Computed values

optB88-vdW//r²SCAN+rVV10 predicts that the reaction [C6H6N]* + GaMe3 → Me* + [C6H6N]GaMe2 (GaMe3 = trimethylgallium) at a full inhibitor layer of aniline (bound by aniline + OH* → C6H6N* + H2O; 4.2 per nm²) on a-HfO2 with an OH site density of 6.7 sites/nm² (simulation cell cross-section 1.19 nm²) (remark: not checked against measurements; from a constrained structure, not a true saddle; one patch of a glass that a learned potential made) has a ΔE_TS (vs. separated reactants) of 1.15 eV and a transition-state energy relative to the adsorbed state of 1.80 eV.

optB88-vdW//r²SCAN+rVV10 predicts that the reaction [C4H7O2]* + Ru(tmm)(CO)3 → [C4H7O2]Ru(tmm)(CO)2* + CO (Ru(tmm)(CO)3 = tricarbonyl(trimethylenemethane)ruthenium) at a full inhibitor layer of butanoic acid (bound by nPrCOOH → C4H7O2* + ½ H2; 5.6 per nm²) on bare (100) face of TiN (simulation cell cross-section 1.78 nm²) (remark: not checked against measurements; from a constrained structure, not a true saddle; its electronic state is in doubt) has a transition-state energy relative to the adsorbed state of 7.53 eV.

optB88-vdW//r²SCAN+rVV10 gives bis(acetylacetonato)dioxomolybdenum adsorbed on a full inhibitor layer of (dimethylamino)trimethylsilane (bound by SiMe3(NMe2) → SiC5H14N* + ½ H2; 2.0 per nm²) on bare W(110) (1.48 nm² cell) (remark: not checked against measurements; the inhibitors move aside, over an unknown barrier) a molecular adsorption energy (negative if bound) of -2.48 eV.

optB88-vdW//r²SCAN+rVV10 gives the reaction Ru(acac)3 → Ru(acac)2* + acac* (Ru(acac)3 = tris(acetylacetonato)ruthenium) on clean Cu(111) surface (simulation cell cross-section 1.48 nm²) (remark: r2SCAN+rVV10 missed its lab check on barriers; a lower, reacted state exists; the saddle may be that of another motion) a transition-state energy relative to the adsorbed state of 0.40 eV.

transition-state theory on HSE06-D3(BJ)//r²SCAN+rVV10 gives the reaction N-H* + Hf(NEtMe)4 → N-Hf(NEtMe)3* + HNEtMe (Hf(NEtMe)4 = tetrakis(ethylmethylamido)hafnium) on (101) face of α-cristobalite (SiO2) bearing 4.9 NH2 groups per square nanometer (1.63 nm² supercell, gas pressure 10 Pa) (remark: r2SCAN+rVV10 missed its lab check on sticking probabilities; the slab has a lower form; the surface is metastable, as it has a lower form) an Arrhenius activation energy of the surface reaction starting from the adsorbed state at 250 °C of 0.35 eV, a log10(k/s⁻¹) from the adsorbed state at 250 °C of 8.8, a log10 of the rate constant of the reverse reaction in s⁻¹ at 250 °C of 7.2 and a log10 of the fraction of impinging molecules that react at 250 °C of -4.4.

transition-state theory on r²SCAN+rVV10 predicts that tricarbonyl(trimethylenemethane)ruthenium adsorbed on a full inhibitor layer of (dimethylamino)dimethyl(octyl)silane (bound by SiMe2(nOct)(NMe2) → SiC12H28N* + ½ H2; 1.9 per nm²) on clean Ru(0001) surface (simulation cell cross-section 1.57 nm²) (remark: not checked against measurements; it binds more strongly between the inhibitors; with estimated vibrations) has an Arrhenius E_a for molecular desorption at 250 °C of 0.90 eV, a lg(A/s⁻¹) for desorption of the undissociated molecule, T = 250 °C of 17.6, a base-10 logarithm of the rate constant for desorption of the intact molecule in s⁻¹ at 150 °C of 6.9, a base-10 logarithm of the rate constant for desorption of the intact molecule in s⁻¹ at 250 °C of 8.9 and a base-10 logarithm of the rate constant for desorption of the intact molecule in s⁻¹ at 350 °C of 10.3.

rev-vdW-DF2//r²SCAN+rVV10 predicts that the reaction Hf(MeCp)2Me2 → Hf(MeCp)2Me* + Me* (Hf(MeCp)2Me2 = dimethylbis(methylcyclopentadienyl)hafnium) on clean Mo(110) surface (simulation cell cross-section 1.12 nm²) (remark: r2SCAN+rVV10 missed its lab check on barriers; from a constrained structure, not a true saddle) has a ΔE_TS (vs. separated reactants) of -1.18 eV.

transition-state theory on optB88-vdW//r²SCAN+rVV10 gives the reaction Ru(tmm)(CO)3 → Ru(tmm)(CO)2* + CO (Ru(tmm)(CO)3 = tricarbonyl(trimethylenemethane)ruthenium) at a full inhibitor layer of pinacolborane (bound by HBpin + H* → BC6H12O2* + H2; 1.7 per nm²) on non-crystalline Si3N4 with 4.3 surface NH2 and 4.3 surface NH per square nanometer (1.16 nm² supercell, gas pressure 10 Pa) (remark: not checked against measurements; a spectator ligand has slipped on or left its metal; from a constrained structure, not a true saddle; its edge-sharing tetrahedra may be unusually reactive; one patch of a glass that a learned potential made; the constraint may raise the top; the slab has a lower form; with estimated vibrations) a log10(net TOF / s⁻¹) at 150 °C, without competing reactions of -28.0, a log10(net TOF / s⁻¹) at 250 °C, without competing reactions of -22.7 and a log10(net TOF / s⁻¹) at 350 °C, without competing reactions of -19.1.